DFT results

Crystal; Symmetry; System; Theory; Remark; Result
Hf–N bond breaking by OH⁻(aq) in the Hf(OH)3-NHHf(OH)3 cluster model of an oxidized Hf nitride surface; -; 3 further explicit waters, etchant at 1 mol/L, hydrolysis; ωB97M-V/SMD//B3LYP-D4; "this method missed its lab check; includes the metal's uptake of water; the metal may hold too few waters; forms with a further bridge, which can be much lower, were left out"; "Eel(reactant complex) − Eel(separated reactants) -281.6 kJ mol⁻¹; ZPE-uncorrected electronic energy of the Hf–N scission saddle point relative to the separated-reactant limit -223.6 kJ mol⁻¹; electronic energy of the product complex relative to the isolated reactants -300.6 kJ mol⁻¹"
GaEt3 adsorbed on hydroxylated β-Ga2O3(010), with 5.8 terminal OH and 5.8 bridging OH per nm²; -; coverage 0.73 per nm², intact; ωB97M-V//r2SCAN+rVV10; not checked against measurements; Ead (negative values indicate attraction to the surface) -1.32 eV
HI* + Cl* → HCl* + I* on Cu(111); -; -; rev-vdW-DF2; not checked against measurements; reaction energy at infinite separation of the adsorbed species -0.47 eV
S–In pair (neutral atoms, isolated); -; lowest electronic state found, classical scattering by the repulsive part of the potential, S striking In at rest, by laboratory energy; scalar-relativistic r2SCAN; "not checked against measurements; the basis may hold a barely bound electron too tightly"; nuclear contribution to the stopping cross section at 3838 eV 815 eV Å²
Si(100)-(2×1), with one F on each dimer atom; -; "etch step (*Ge)(*Si)SiF2 → the surface without it + SiF2(g) (SiF2 leaving; once the site has reacted with 1 F2; Ge in place of one of the site's Si neighbours), 1.18 nm² cell"; RPBE//r2SCAN+rVV10; r2SCAN+rVV10 missed its lab check on desorption; "reaction energy including product desorption 1.73 eV; desorption energy of the volatile product -0.14 eV"
O–La pair (neutral atoms, isolated); -; lowest electronic state found, the interaction energy over the bare nuclei's repulsion; scalar-relativistic r2SCAN; "not checked against measurements; the basis may hold a barely bound electron too tightly"; interatomic screening function at 0.35 Å separation 0.122
Pt_6 on TiN(111) with the next N plane completely substituted by NH groups; -; unreacted with the surface; r2SCAN+rVV10; "this method missed its lab check; a lower flat form between the capping groups may have been missed; a larger cell may hold a lower, longer shape; an idealized termination"; energy of the heaped or upright form less the flat-lying form -0.60 eV
C; Fd-3m; Sb on C's site, net spin 0 μB at charge +1 and 1 μB at charge 0; HISS; "from an extrapolated curve; such barriers missed their lab check, and real ones can be far lower"; classical barrier for electron capture at charge state +1 (configuration-coordinate diagram) 0.01 eV
wurtzite GaN with 16.7% Gd on the cation sublattice; -; stress-free, one quasi-random Ga40Gd8N48 cell, lowest unconstrained path found for polarization reversal in 48 formula units; HSE06 on r2SCAN+rVV10 geometries; not checked against measurements; switching barrier Eb 82.3 meV per formula unit
bare ruthenium(0001); -; inhibitor layer of N,N-dimethylaniline (bound by PhNMe2 → C8H10N* + ½ H2), 1.57 nm² cell; RPBE//r2SCAN+rVV10; r2SCAN+rVV10 missed its lab check on layers' densities and losses; saturation coverage, until sites run out or further molecules gain over 2.0 eV less than the first 1.9 molecules per nm²
polar o-HfO2 with 6.25% of the cations replaced by Nd and 1.56% of the O sites left vacant as compensation; -; stress-free, one quasi-random Hf30Nd2O63 cell, uniform polarization reversal with oxygen crossing the cation planes, through Pbcm; PBEsol; not checked against measurements; "switching barrier Eb 154.9 meV per formula unit; reaction energy of polarization switching, E_final − E_initial, without dopant rearrangement 4.4 meV per formula unit; Ps along c (ΔP/2) 66.7 μC/cm²"
fcc Cu(111) / Pnma Ru2Si(010) junction; -; listed from the bottom up, matched at 20:3 surface cells, strained by up to 1.8%, each crystal's close-packed rows turned from the last one's by 2°; r2SCAN; an idealized interface; "electrons lost per unit area by the lower Cu (Bader analysis, negative if gained) 0.2 e/nm²; Q_Bader/A of the upper Ru2Si -0.2 e/nm²"
He–Zn pair (neutral atoms, isolated); -; lowest electronic state found, positive if the Zn end is positive; scalar-relativistic r2SCAN; -; "dipole moment μ at an interatomic distance of 0.05 Å -0.17 D; dipole moment μ at an interatomic distance of 0.07 Å -0.22 D; dipole moment μ at an interatomic distance of 0.1 Å -0.21 D; dipole moment μ at an interatomic distance of 0.125 Å -0.17 D; dipole moment μ at an interatomic distance of 0.15 Å -0.14 D; dipole moment μ at an interatomic distance of 0.2 Å -0.13 D"
the reaction SiClI2* → SiClI* + I* on Ni/Si-terminated NiSi(111); -; -; r2SCAN+rVV10//rev-vdW-DF2; the same calculation in rev-vdW-DF2 missed its lab check; activation energy (Ea) relative to the adsorbed reactant state 0.06 eV
the reaction Si2Cl6* → SiCl2SiCl3* + Cl* on Si-terminated tetragonal MoSi2(112) precovered with 9.7 O per nm²; -; 1.24 nm² cell; rev-vdW-DF2; "the layer has a lower arrangement that the search missed; the surface itself rearranges; counts from the reactant's rearranged layer; the search may have missed a lower arrangement of the layer; may include a further rebuilding of the surface; the barrier may be too low, as DFT didn't follow the whole path"; "Si-Cl separation at the saddle point for the dissociating bond 2.84 angstrom; imaginary frequency of the transition state (magnitude, rigid slab) 41 cm^-1; transition-state net Bader charge of the adsorbate -0.53 e; ZPE correction to the forward barrier -0.04 eV"
gaseous P(O)H2; -; name: dihydridooxophosphorus; r2SCAN-D4//ωB97X-D3(BJ); not checked against measurements; "VIE 9.94 eV; adiabatic ionisation energy 9.12 eV; VEA 1.20 eV; electron affinity (adiabatic) 1.69 eV; VDE of the anion 1.95 eV"